| Crystal | Space group | System | Method | Calculated band gap [eV] |
|---|---|---|---|---|
| CdSn5S6 | Pm | +0.75% isotropic strain within the (010) plane | DFT (r2SCAN) | 0.7 |